Calculations on a F substitutional on O (FO) in Ruddlesden-Popper distrontium stannate in No. 139 (Wyckoff 4e, x = 0, y = 0, z = 0.16) with HSE06 yield a (+1/-1) level relative to the valence band maximum of 3.91 eV and a (+1/-1) level's depth below the conduction band minimum of 0.60 eV.
Calculations on Li on Ca's site in Ca3AlP3 in Pnma (site 4c at 0.27 0.25 0.29) with r²SCAN with HSE06 band edges yield a (0/-1) level relative to the valence band maximum of 0.36 eV and a (0/-1) level's depth below the conduction band minimum of 1.20 eV.